| crystal | case | functional | remark | result |
|---|---|---|---|---|
| amorphous In-Ga-Zn-O (In:Ga:Zn = 1:3:2) | O atom (bonded to 2 Ga and 1 Zn at 1.81 to 1.94 Å), defect-free, quenched sample 8 | r²SCAN with semicore states | such values missed their lab check; a learned potential made the glass | ¹⁷O NMR quadrupolar coupling parameter C_Q 5.67 MHz |
| non-crystalline Ga-Zn oxide of metal composition Ga:Zn = 2:1 | O atom (bonded to 2 Ga at 1.79 to 1.82 Å), defect-free, quenched sample 4 | r²SCAN with semicore states | such values missed their lab check; a learned potential made the glass | ¹⁷O NMR quadrupolar coupling parameter C_Q 5.37 MHz |
| amorphous In-Ga oxide (In:Ga = 1:2) | O atom (bonded to 3 Ga at 1.82 to 2.04 Å), defect-free, quenched sample 3 | LAK on r²SCAN geometries | such values missed their lab check; a learned potential made the glass | ¹⁷O NMR quadrupolar coupling parameter C_Q 5.00 MHz |
| non-crystalline In-Zn oxide of metal composition In:Zn = 1:2 | O atom (bonded to 2 In and 1 Zn at 1.87 to 2.19 Å), defect-free, quenched sample 7 | r²SCAN with semicore states | such values missed their lab check; a learned potential made the glass | ¹⁷O NMR quadrupolar coupling parameter C_Q -3.21 MHz |
| non-crystalline In-Zn oxide of metal composition In:Zn = 5:1 | O atom (bonded to 4 In at 2.10 to 2.46 Å), defect-free, quenched sample 6 | r²SCAN with semicore states | such values missed their lab check; a learned potential made the glass | ¹⁷O NMR quadrupolar coupling parameter C_Q 3.98 MHz |
| non-crystalline Ga-Zn oxide of metal composition Ga:Zn = 1:2 | O atom (of a hydroxyl; neighbours Zn at 1.88 Å (which has 4 O), Zn at 1.90 Å (3 O); H at 0.973 Å; 0.97 Å from the defect) at interstitial H (charge -1; as a hydroxyl; nearest metals Zn at 2.4 Å, Zn at 2.4 Å, Ga at 2.5 Å, Zn at 2.9 Å and Zn at 3.1 Å) | LAK on r²SCAN geometries | such values missed their lab check; a learned potential made the glass; metals trap two of the electrons, and in HSE06 such forms are almost never as stable as charge +1; includes a lasting rearrangement of the glass | ¹⁷O NMR quadrupolar coupling parameter C_Q -6.64 MHz; asymmetry parameter of the nuclear quadrupole interaction 0.67 |
| amorphous In-Ga-Zn oxide (In:Ga:Zn = 1:3:6) | O atom (neighbours Zn at 1.95 Å (which has 4 O), Ga at 1.96 Å (3 O), Zn at 1.98 Å (4 O), In at 2.21 Å (5 O); 3.21 Å from the defect) at an O vacancy (charge 0; the missing O was bonded to 1 Ga and 2 Zn; nearest metals Zn at 1.3 Å, Ga at 1.6 Å, Ga at 2.8 Å, Zn at 2.9 Å and Zn at 3.4 Å) | LAK on r²SCAN geometries | such values missed their lab check; a learned potential made the glass; the sign means little, as η is near 1 | ¹⁷O NMR quadrupolar coupling parameter C_Q 1.78 MHz; asymmetry parameter of the nuclear quadrupole interaction 0.91 |
| amorphous In-Ga-Zn oxide (In:Ga:Zn = 3:2:1) | O atom (bonded to 3 In and 1 Ga at 1.94 to 2.22 Å), defect-free, quenched sample 5 | r²SCAN with semicore states | such values missed their lab check; a learned potential made the glass | ¹⁷O NMR quadrupolar coupling parameter C_Q 2.69 MHz |
| amorphous In-Ga-Zn oxide (In:Ga:Zn = 2:3:1) | O atom (bonded to 1 In and 2 Ga; 2.66 Å from the defect) at an O vacancy (charge +2; the missing O was bonded to 2 In and 1 Ga; nearest metals In at 2.1 Å, In at 2.4 Å, Ga at 2.8 Å, Ga at 3.1 Å and Zn at 3.3 Å) | HSE06 on r²SCAN geometries | such values missed their lab check; a learned potential made the glass; includes a lasting rearrangement of the glass | ¹⁷O NMR quadrupolar coupling parameter C_Q 5.04 MHz |
| non-crystalline In-Zn oxide of metal composition In:Zn = 1:5 | O atom (bonded to 2 In and 2 Zn; 3.78 Å from the defect) at two interstitial H from a split H2 (charge 0; as one H on metal and a hydroxyl; the metals nearest to either H are Zn at 1.6 Å, Zn at 2.4 Å, Zn at 2.5 Å, In at 2.6 Å and In at 2.7 Å) | r2SCAN | such values missed their lab check; a learned potential made the glass; includes a lasting rearrangement of the glass | ¹⁷O NMR quadrupolar coupling parameter C_Q 1.74 MHz; asymmetry parameter of the nuclear quadrupole interaction 0.79 |
| non-crystalline In-Ga oxide of metal composition In:Ga = 3:1 | O atom (bonded to 3 In and 1 Ga; 2.67 Å from the defect) at interstitial H (charge -1; as a hydroxyl; nearest metals In at 2.6 Å, In at 2.6 Å, In at 3.0 Å, In at 3.0 Å and Ga at 3.2 Å) | r2SCAN | such values missed their lab check; a learned potential made the glass; it may ionize in a larger cell; metals trap two of the electrons, and in HSE06 such forms are almost never as stable as charge +1; includes a lasting rearrangement of the glass | ¹⁷O NMR quadrupolar coupling parameter C_Q 2.89 MHz; asymmetry parameter of the nuclear quadrupole interaction 0.65 |
| non-crystalline Ga-Zn oxide of metal composition Ga:Zn = 1:1 | O atom (bonded to 2 Ga and 1 Zn; 3.35 Å from the defect) at an O vacancy holding one H (charge +1; as H on metal; the missing O was bonded to 2 Ga and 2 Zn; nearest metals Ga at 1.8 Å, Ga at 2.1 Å, Zn at 2.4 Å, Zn at 2.4 Å and Zn at 3.5 Å) | r2SCAN | such values missed their lab check; a learned potential made the glass | ¹⁷O NMR quadrupolar coupling parameter C_Q 2.26 MHz; asymmetry parameter of the nuclear quadrupole interaction 0.67 |
| non-crystalline In-Ga oxide of metal composition In:Ga = 1:5 | O atom (bonded to 3 Ga; 2.33 Å from the defect) at an O vacancy (charge +2; the missing O was bonded to 3 Ga; nearest metals Ga at 1.8 Å, Ga at 2.3 Å, Ga at 2.4 Å, Ga at 2.5 Å and In at 3.5 Å) | r2SCAN | such values missed their lab check; a learned potential made the glass | ¹⁷O NMR quadrupolar coupling parameter C_Q 5.40 MHz; asymmetry parameter of the nuclear quadrupole interaction 0.33 |
| amorphous In-Ga-Zn-O (In:Ga:Zn = 2:1:1) | O atom (bonded to 1 In and 2 Ga; 2.98 Å from the defect) at an O vacancy holding one H (charge +1; as H on metal; the missing O was bonded to 1 In and 2 Ga; nearest metals Ga at 1.7 Å, Ga at 2.2 Å, In at 2.3 Å, In at 3.0 Å and Zn at 3.4 Å) | LAK on r²SCAN geometries | such values missed their lab check; a learned potential made the glass | ¹⁷O NMR quadrupolar coupling parameter C_Q -4.39 MHz |
| low-density a-InGaZnO$_{4}$ model with ρ = 4.75 g·cm⁻³ | O atom (bonded to 1 In, 1 Ga and 2 Zn; 3.19 Å from the defect) at two interstitial H from a split H2 (charge 0; as one H on metal and a hydroxyl; the metals nearest to either H are In at 1.7 Å, Zn at 2.4 Å, Zn at 2.4 Å, In at 2.8 Å and Zn at 3.4 Å) | HSE06 on r²SCAN geometries | such values missed their lab check; a learned potential made the glass; the structure isn't a minimum in HSE06 | ¹⁷O NMR quadrupolar coupling parameter C_Q -3.60 MHz |
| amorphous In-Ga-Zn oxide (In:Ga:Zn = 2:1:3) | O atom (bonded to 3 In and 1 Zn at 2.01 to 2.25 Å), defect-free, quenched sample 4 | LAK on r²SCAN geometries | such values missed their lab check; a learned potential made the glass | ¹⁷O NMR quadrupolar coupling parameter C_Q -2.87 MHz |
| amorphous In-Ga-Zn oxide (In:Ga:Zn = 4:1:1) | O atom (bonded to 4 In; 3.16 Å from the defect) at an O vacancy holding one H (charge +1; as H on metal; the missing O was bonded to 3 In; nearest metals In at 2.1 Å, In at 2.2 Å, In at 2.2 Å, In at 3.0 Å and In at 3.5 Å) | LAK on r²SCAN geometries | such values missed their lab check; a learned potential made the glass | ¹⁷O NMR quadrupolar coupling parameter C_Q 1.30 MHz |
| non-crystalline In-Zn oxide of metal composition In:Zn = 2:1 | O atom (bonded to 2 In and 2 Zn; 3.91 Å from the defect) at an O vacancy (charge 0; the missing O was bonded to 3 In; nearest metals In at 1.9 Å, In at 2.0 Å, In at 2.5 Å, Zn at 3.0 Å and Zn at 3.1 Å) | r2SCAN | such values missed their lab check; a learned potential made the glass; the sign means little, as η is near 1 | ¹⁷O NMR quadrupolar coupling parameter C_Q 1.87 MHz; asymmetry parameter of the nuclear quadrupole interaction 0.94 |
| amorphous In-Ga-Zn-O (In:Ga:Zn = 3:1:1) | O atom (bonded to 4 In; 2.90 Å from the defect) at an O vacancy (charge +2; the missing O was bonded to 2 In and 1 Ga; nearest metals Ga at 2.1 Å, In at 2.2 Å, In at 2.3 Å, In at 3.1 Å and Zn at 3.4 Å) | r2SCAN | such values missed their lab check; a learned potential made the glass | ¹⁷O NMR quadrupolar coupling parameter C_Q -1.71 MHz; asymmetry parameter of the nuclear quadrupole interaction 0.63 |
| non-crystalline In-Ga oxide of metal composition In:Ga = 2:1 | O atom (bonded to 3 In and 1 Ga; to 2 In and 1 Ga without the defect; 2.55 Å from the defect) at interstitial H (charge -1; as H on metal; nearest metals In at 1.7 Å, Ga at 2.6 Å, In at 2.8 Å, In at 3.0 Å and In at 3.4 Å) | r2SCAN | such values missed their lab check; a learned potential made the glass; usually not the lowest form at this charge; includes a lasting rearrangement of the glass | ¹⁷O NMR quadrupolar coupling parameter C_Q 4.55 MHz; asymmetry parameter of the nuclear quadrupole interaction 0.33 |
| non-crystalline Ga-Zn oxide of metal composition Ga:Zn = 1:5 | O atom (bonded to 4 Zn; 2.85 Å from the defect) at interstitial H (charge -1; as a hydroxyl; nearest metals Zn at 2.4 Å, Zn at 2.6 Å, Zn at 2.7 Å, Zn at 2.7 Å and Zn at 2.7 Å) | HSE06 on r²SCAN geometries | such values missed their lab check; a learned potential made the glass; metals trap two of the electrons, and in HSE06 such forms are almost never as stable as charge +1; includes a lasting rearrangement of the glass | ¹⁷O NMR quadrupolar coupling parameter C_Q -1.85 MHz |
| non-crystalline In-Ga oxide of metal composition In:Ga = 1:1 | O atom (bonded to 2 In and 2 Ga at 2.00 to 2.36 Å), defect-free, quenched sample 6 | r²SCAN with semicore states | such values missed their lab check; a learned potential made the glass | ¹⁷O NMR quadrupolar coupling parameter C_Q -3.43 MHz |
| amorphous Ga2O3 | O atom (bonded to 3 Ga; 2.82 Å from the defect) at interstitial H (charge -1; as a hydroxyl; nearest metals Ga at 2.5 Å, Ga at 2.5 Å, Ga at 2.7 Å, Ga at 3.2 Å and Ga at 3.2 Å) | HSE06 on r²SCAN geometries | such values missed their lab check; a learned potential made the glass; metals trap two of the electrons | ¹⁷O NMR quadrupolar coupling parameter C_Q 5.84 MHz |
| amorphous In2O3 | O atom (bonded to 4 In; to 3 In without the defect; 3.02 Å from the defect) at interstitial H (charge -1; as a hydroxyl; nearest metals In at 2.6 Å, In at 2.7 Å, In at 2.8 Å, In at 2.8 Å and In at 2.9 Å) | HSE06 on r²SCAN geometries | such values missed their lab check; a learned potential made the glass; metals trap two of the electrons, and in HSE06 such forms are almost never as stable as charge +1; includes a lasting rearrangement of the glass | ¹⁷O NMR quadrupolar coupling parameter C_Q 1.32 MHz |